First-principles data

Formula & Space group & Method & Formation energy per atom [eV/atom] \\
\hline
ScAg2Zn & Fm-3m & r2SCAN & -0.23 \\